Simulation summary

r2SCAN predicts that the (001) surface plane of tetragonal Sn10Y11 (space group I4/mmm, no. 139) (terminated by a half layer of Y over Sn) has a work function of 3.4 eV.

r2SCAN+rVV10 with HSE06 band edges predicts that chromium replacing scandium in orthorhombic SbScTe3 (space group Pnma, no. 62) has an emission width at 300 K (hole capture at charge -1) of 0.27 eV.